Calculated properties

We ran r²SCAN on a (1-10)-oriented HfNa2Si2O7 surface in #2 and found that its surface energy is 0.92 J/m².
When Pt3Pr7 in #186 is calculated with r²SCAN, the spread of the superconducting gap over the Fermi surface in r2SCAN is 15 %, the coherence length without defects in r2SCAN is 106 nm, the London penetration depth without defects in r2SCAN is 139 nm, the product of λ and the phonons' mean square energy is 52.5 meV² and the logarithmic mean energy of the phonons that couple in r2SCAN is 7.6 meV.
When Ga6Ba5O14 in #14 is calculated with r²SCAN, the bulk modulus is 90 GPa.
When CrSr2O3Cl in #129 is calculated with HSE (remark: with a line 91% as strong at 513 cm⁻¹), the strongest infrared line in HSE06 is 378 cm⁻¹.
We ran r²SCAN on Mo2Bi3AsO12 in #1 and found that its density is 7.15 g/cm³, its energy above competing phases is 13 meV/atom and its cohesive energy is 4.76 eV/atom.
We ran r²SCAN on Mo4N3 in Imm2 and found that its shear modulus is 186 GPa and its Young's modulus is 474 GPa.
We ran a learned potential, Reuss's bound at 300 K, on a structure that the potential relaxed and DFT didn't on Sc5SiS4 in #87 and found that its Reuss bulk modulus at 300 K by a learned potential is 96.1 GPa.
We ran r²SCAN on NbNd2KO6 in #14 and found that its shear modulus is 42 GPa and its Young's modulus is 99 GPa.
We ran r²SCAN on MgCu2SiTe3S in #8 and found that its density is 4.90 g/cm³, its energy above competing phases is 81 meV/atom and its cohesive energy is 3.43 eV/atom.
When InV3N in #221 is calculated with r²SCAN, the largest atomic moment is 1.27 μB, the magnetisation is 0.00 T, the size of the spin polarisation at Fermi level is 0.00 % and the lead of parallel spins over the best other order is -63 meV per magnetic atom.
When SnS2 in #14 is calculated with r²SCAN+rVV10, the net magnetic moment is 0.00 μB per atom.
We ran r²SCAN+U+rVV10 on Mn3Ni2O8 in #12 (remark: without scattering by spins) and found that its lattice thermal conductivity along a at 300 K by the Boltzmann equation in r2SCAN+U is 18.69 W/(m K), its lattice thermal conductivity along b at 300 K by the Boltzmann equation in r2SCAN+U is 35.55 W/(m K), its lattice thermal conductivity along c at 300 K by the Boltzmann equation in r2SCAN+U is 35.06 W/(m K), its mean lattice thermal conductivity with one isotope of each element at 300 K by the Boltzmann equation in r2SCAN+U is 30.51 W/(m K) and its lattice thermal conductivity in its best direction at 300 K by the Boltzmann equation in r2SCAN+U is 36.38 W/(m K).